Computed values

Compound  Case  Theory  Remark  Result
hydroxylated m-ZrO2(-111) at a bridging OH coverage of 4.5 nm⁻²  O atom (bonded to S) of intact adsorbed MeSO3H, surface coverage 0.75 nm⁻²  PBEsol ΔSCF on r2SCAN+rVV10 geometries  not checked against measurements; at best metastable, as a reacted form is lower; a bond of the surface opens  core-level O 1s binding-energy shift (relative to O bonded to S in gaseous MeSO3H, 1.43 Å from its heavy neighbour) -1.56 eV
amorphous 1:2:1 indium-gallium-zinc oxide  O atom (neighbours Ga at 1.85 Å (which has 4 O), Ga at 1.87 Å (4 O), Zn at 1.92 Å (3 O); 2.66 Å from the defect) at an O vacancy holding one H (charge +1; as H on metal; the missing O was bonded to 2 In, 1 Ga and 1 Zn; nearest metals Zn at 2.0 Å, In at 2.2 Å, In at 2.3 Å, Ga at 2.5 Å and In at 3.3 Å)  LAK ΔSCF on r2SCAN geometries  not checked against measurements; a learned potential made the glass; without the cell's charged background, about 0.2 eV higher per unit of positive charge  O 1s chemical shift in binding energy, referenced to the average of all O sites in the defect-free film 0.37 eV